DFT results

- hexagonal La2O3 [P-3m1], Co on La's site, charge -2, spin 1, about C1 symmetry, nucleus: Co with 3 O at 1.91 to 2.29 Å and 2 La at 3.08 to 3.10 Å, part of the defect and with the most spin: r2SCAN on HSE06 geometries (remark: transition-metal guests' couplings missed their lab check; the orbital term is left out, and may be large; in a test radical the isotropic part was over 25% off the all-electron value) A_iso(⁵⁹Co) -82.1 MHz, axial part (A_∥ − A_iso)/2 of the ⁵⁹Co hyperfine coupling -24.1 MHz
- anatase titanium dioxide [I4_1/amd], Co on the Ti site (Co_Ti), charge -2, spin 3/2, about C2 symmetry, nucleus: Co with 6 O at 2.02 to 2.13 Å, part of the defect and with the most spin: r2SCAN on HSE06 geometries (remark: transition-metal guests' couplings missed their lab check; the orbital term is left out, and may be large; in a test radical the isotropic part was over 25% off the all-electron value) A_iso(⁵⁹Co) -146 MHz, axial part (A_∥ − A_iso)/2 of the ⁵⁹Co hyperfine coupling 24.5 MHz